{"formula": "CuGaSi2As4", "sg": "I-4, no. 82", "xc": "MPB, on r²SCAN with the gap of HSE06", "minimum waveguide pitch (two guides, λ = 1550 nm) [nm]": 953}